Compound	System	Functional	Result
first transition state in the aqueous oxidation of the Ge-Si bond of Ge(SiH3)2(OH)-SiH3 (a cluster model of SiGe) by HO2⁻	3 further explicit waters, etchant at 1 mol/L, multistep oxidation; at this point: Si-O forms	ωB97M-V/SMD//B3LYP-D4	Wiberg bond order between the central Ge and the leaving Si 0.96; IAO atomic charge at the Ge centre 0.32 e; charge of the departing Si atom in the intrinsic atomic orbital basis 0.43 e
zinc-blende SiC	zirconium-on-carbon substitution, q = +2, Zr displaced from the lattice site on relaxation, similar to a vacancy–interstitial complex	r²SCAN	distance r(Zr–C) to the 3 nearest C atoms adjacent to Zr or to its site before relaxation 2.20 angstrom; k_stretch(Zr–C) for the 3 nearest C neighbouring Zr or its starting site 10.1 eV/Å²; distance r(Zr–Si) to the 3 nearest Si atoms adjacent to Zr or to its site before relaxation 2.36 angstrom; k_stretch(Zr–Si) for the 3 nearest Si neighbouring Zr or its starting site 17.6 eV/Å²; Zr–Si distance (4th nearest Si among the neighbors of Zr and of its original site) 3.00 angstrom; Zr–Si bond-stretching force constant (4th closest Si atom among the neighbours of Zr and of its original site) 1.9 eV/Å²